When Y3As2Bi [P-3m1, No. 164] (-1.6% biaxial strain in the (0001) plane) is calculated with GGA-PBEsol, the density of states N(E) averaged over approximately E_F ± 0.2 eV is 0.268 states/eV per atom, the strain energy is 4.614 meV per atom and the mean biaxial stress (tension positive) is -1.788 GPa.
When Hf2S3Te [P3m1] is calculated with LDA (VWN), the density of states N(E) averaged over approximately E_F ± 0.2 eV is 0.239 states/eV per atom.
When Zr3CuPd2Al3 [P-62m, No. 189] is calculated with r2SCAN-L, the density of states N(E) averaged over approximately E_F ± 0.2 eV is 0.518 states/eV per atom.
When RhCu3 [Pmmm, No. 47] is calculated with r²SCAN, the density of states N(E) averaged over approximately E_F ± 0.2 eV is 0.850 states/eV per atom, the average band velocity magnitude at E_F is 3.420 10⁵ m/s, the direction-averaged ω_p is 5.857 eV and the orientationally averaged ρλ figure of merit is 7.120 10⁻¹⁶ Ω m².
When PtAu [P4/nmm, No. 129] is calculated with SG4, the density of states N(E) averaged over approximately E_F ± 0.2 eV is 0.980 states/eV per atom, the average band velocity magnitude at E_F is 3.826 10⁵ m/s and the relative energy E_rel vs. the CuPt-type polymorph is 3.25 meV per atom.
We ran MS1 on TiCo2Ge [Fm-3m] (on the lattice of TiCo2Si) and found that its density of states N(E) averaged over approximately E_F ± 0.2 eV is 0.207 states/eV per atom, its average band velocity magnitude at E_F is 4.523 10⁵ m/s, its electron spin polarization in an energy window around E_F is 100 % and its maximum site-projected spin moment is 1.115 μ_B.
We ran BEEF-vdW on Zr3Cu2NiGa3 [P-62m, No. 189] and found that its density of states N(E) averaged over approximately E_F ± 0.2 eV is 0.545 states/eV per atom.
We ran HSE on CoAlCu [I4mm] and found that its density of states N(E) averaged over approximately E_F ± 0.2 eV is 0.272 states/eV per atom, its average band velocity magnitude at E_F is 7.295 10⁵ m/s, its G_H is 85.66 GPa, its isotropic Young's modulus in the Voigt–Reuss–Hill (VRH) scheme is 218.5 GPa, its Poisson's ratio (Voigt–Reuss–Hill average) is 0.275 and its longitudinal wave speed c_L in a polycrystal is 6.238 km/s.
We ran LDA on MnRh2Al3 [P4/mmm, No. 123] (-0.75% biaxial strain in the (001) plane) and found that its density of states N(E) averaged over approximately E_F ± 0.2 eV is 0.493 states/eV per atom, its electron spin polarization in an energy window around E_F is -65.39 %, its maximum site-projected spin moment is 1.460 μ_B, its strain energy is 1.719 meV per atom and its mean biaxial stress (tension positive) is -2.704 GPa.
When Hf4NiSi [I422, No. 97] is calculated with GGA-PBEsol, the density of states N(E) averaged over approximately E_F ± 0.2 eV is 1.105 states/eV per atom, the G_H is 36.35 GPa, the isotropic Young's modulus in the Voigt–Reuss–Hill (VRH) scheme is 100.3 GPa, the C11 is 194.3 GPa, the C12 is 121.5 GPa and the C13 is 122.7 GPa.
When Au5Sn [R32, No. 155] (+0.75% uniaxial strain along [0001]) is calculated with HSE, the density of states N(E) averaged over approximately E_F ± 0.2 eV is 0.208 states/eV per atom, the strain energy is 0.321 meV per atom and the σ (uniaxial, tension positive) is 0.820 GPa.
When Y2GaC [R-3m, No. 166] is calculated with GGA-PBEsol, the density of states N(E) averaged over approximately E_F ± 0.2 eV is 0.888 states/eV per atom, the average band velocity magnitude at E_F is 2.988 10⁵ m/s, the G_H is 35.59 GPa, the isotropic Young's modulus in the Voigt–Reuss–Hill (VRH) scheme is 91.34 GPa, the C11 is 143.6 GPa and the C12 is 47.66 GPa.